Q: What does r2SCAN give for a Hf dopant on a Ca site (next to 6 As and 6 Cu) in As4 Ca3 Cu2 Ni2 (P-3m1, trigonal) (sublattice concentration 1/9)?
A: The ΔE_sub is 1.68 eV.

Q: What does r²SCAN+SOC give for Ag substituting for Pt in Rh2Pt (P-3m1) (1 in 9) (remark: doubtful: it includes the strain energy of another functional's geometry)?
A: The ΔE_sub is 0.77 eV.

Q: What does vdW-DF-C09 give for Au substituting for Pd (10-fold site) in Ca2Pd6Sb (C2/m) (1 in 24) (remark: doubtful: it includes the strain energy of another functional's geometry)?
A: The ΔE_sub is 0.20 eV.

Task: estimate the r2SCAN result for a Ti dopant on an Al site in chalcopyrite AgAlSe2 (I-42d, tetragonal) (sublattice concentration 1/10).
Answer: ΔE_sub 0.03 eV

Q: What does MACE-MPA-0 (machine-learned potential) give for a Pb dopant on a Bi site in Bi1 Pd4 Pt1 (C2/m, monoclinic) (sublattice concentration 1/6)?
A: The ΔE_sub is 0.06 eV.

Task: estimate the PET-OMAD-S (machine-learned potential) result for a C dopant on a N site (next to 4 Hf and 2 Zr) in Hf2 N5 Nb1 Zr2 (I4mm, tetragonal) (sublattice concentration 1/25).
Answer: ΔE_sub 1.59 eV

Task: estimate the PBEsol result for Al substituting for Pt in SnPtS3Se (C2/m) (1 in 8).
Answer: ΔE_sub -0.70 eV

Q: What does rev-vdW-DF2 give for a Sb dopant on a Mo site (site 3 of 3) in Mo3 S5 Se3 Ti1 (Cm, monoclinic) (sublattice concentration 1/6) (remark: doubtful: it includes the strain energy of another functional's geometry)?
A: The ΔE_sub is 4.25 eV.